Crystal; Symmetry; System; Method; Remark; Result
cubic GaSb; F4̄3m; Te on Sb's site at the antiphase boundary on (110), charge +1; HSE06 on r2SCAN geometries (VASP); not checked against measurements; "segregation energy at the site closest to the fault plane (negative = bound) 0.235 eV; ΔE_seg (most favorable site near the fault, negative = segregation favored) -0.026 eV"
hexagonal ZnO; P6₃mc; Be on Zn's site at the I1 stacking fault on (0001), charge 0; PBEsol on r2SCAN geometries; not checked against measurements; "segregation energy at the site closest to the fault plane (negative = bound) 0.013 eV; ΔE_seg (most favorable site near the fault, negative = segregation favored) 0.000 eV"
one W atom filling a single Si vacancy in the uppermost plane of the Co/Si-terminated CoSi (100) facet; -; -; r2SCAN+rVV10 on rescaled rev-vdW-DF2 geometries; "the same calculation in rev-vdW-DF2 missed its lab check on pure metals; the slab may have a lower magnetic state"; energy change on moving the impurity to this site from an equivalent site 4.4 Å below the surface 0.05 eV
cubic BN; F4̄3m; Sn on B's site at the coherent twin boundary on (111), a rotation twin, charge +1; DFT-r2SCAN; not checked against measurements; "dopant segregation energy at the site closest to the fault plane, taken from the side of the polar fault with the lower dopant energy, negative values meaning segregation is favored -0.195 eV; minimum segregation energy over sites near the planar fault, for the side of the polar fault on which the defect has the lower energy, negative if bound to the fault -0.298 eV"
cubic TiN; Fm3̄m; W on Ti's site at the top of the slip by 1/2[1-10] on (110); RPBE on r2SCAN geometries; not checked against measurements; segregation energy at the site closest to the fault plane (negative = bound) -0.406 eV
B in place of one Cu atom 2.5 Å below the Cu(110) surface; -; -; BEEF-vdW on rescaled rev-vdW-DF2 geometries; "the same calculation in rev-vdW-DF2 missed its lab check on pure metals; reference state: a whole plane shifted sideways, so it may depend on the slab's size"; energy change on moving the impurity to this site from an equivalent site 3.7 Å below the surface -0.07 eV
cubic InP; F4̄3m; Ca on In's site at the antiphase boundary on (110), after sliding sideways from the ideal structure, charge -1; HSE06 on r2SCAN geometries; "not checked against measurements; the reference site may not be converged"; "segregation energy at the site closest to the fault plane (negative = bound) 0.785 eV; ΔE_seg (most favorable site near the fault, negative = segregation favored) -0.183 eV"
orthorhombic TiSi₂; Fddd; Ta on Ti's site at the stacking fault on (001), with a shift of 1/4[110], axes b < a < c; PBEsol on r2SCAN geometries; not checked against measurements; segregation energy at the site closest to the fault plane (negative = bound) -0.054 eV
cubic W; Im3̄m; P on W's site at the coherent twin boundary on (112); PBEsol on r2SCAN geometries; not checked against measurements; "segregation energy at the site closest to the fault plane (negative = bound) -0.108 eV; ΔE_seg (most favorable site near the fault, negative = segregation favored) -0.572 eV"
hexagonal InN; P6₃mc; interstitial Cu at the I1 stacking fault on (0001), charge +1; DFT-r2SCAN; not checked against measurements; minimum segregation energy over sites in the planar fault, for the side of the polar fault on which the defect has the lower energy, negative if bound to the fault -0.107 eV
CdTe; F-43m; P on Te's site at the intrinsic stacking fault on (111), charge -1; DFT-r2SCAN; not checked against measurements; "dopant segregation energy at the site closest to the fault plane, taken from the side of the polar fault with the lower dopant energy, negative values meaning segregation is favored 0.028 eV; minimum segregation energy over sites near the planar fault, for the side of the polar fault on which the defect has the lower energy, negative if bound to the fault 0.009 eV"
cubic Al; Fm3̄m; Rh on Al's site at the coherent twin boundary on (111); RPBE on rescaled r2SCAN geometries (VASP); not checked against measurements; "segregation energy at the site closest to the fault plane (negative = bound) 0.025 eV; ΔE_seg (most favorable site near the fault, negative = segregation favored) -0.022 eV"
hexagonal Ru; P6₃/mmc; Os on Ru's site at the top of the slip by 1/3[1-100] on (0001); DFT-r2SCAN; not checked against measurements; "segregation energy at the site closest to the fault plane (negative = bound) 0.066 eV; ΔE_seg (most favorable site near the fault, negative = segregation favored) -0.013 eV; Δγ per 1% of sites (dilute random solution estimate) 3.0 mJ/m²"
AlN; P63mc; N vacancy at the I2 stacking fault on (0001), charge +1; HSE06 on r2SCAN geometries; not checked against measurements; "dopant segregation energy at the site closest to the fault plane, taken from the side of the polar fault with the lower dopant energy, negative values meaning segregation is favored 0.193 eV; minimum segregation energy over sites near the planar fault, for the side of the polar fault on which the defect has the lower energy, negative if bound to the fault 0.037 eV"
cubic ZnSe; F4̄3m; Sb on Se's site at the intrinsic stacking fault on (111), charge -1; PBEsol on r2SCAN geometries; not checked against measurements; "dopant segregation energy at the site closest to the fault plane, taken from the side of the polar fault with the lower dopant energy, negative values meaning segregation is favored 0.012 eV; minimum segregation energy over sites near the planar fault, for the side of the polar fault on which the defect has the lower energy, negative if bound to the fault 0.004 eV"
hexagonal SiC; P6₃mc; Ti on Si's site at the stacking fault (4,1) on (0001), 4H polytype, Zhdanov numbers counted towards the Si face, charge 0; r2SCAN (VASP); not checked against measurements; "segregation energy E_seg from a cubic site in the bulk to the site nearest the stacking-fault plane (negative values indicate attraction) 0.092 eV; E_seg at the lowest-energy site near the fault (referenced to the cubic site in the bulk, negative means bound) 0.005 eV"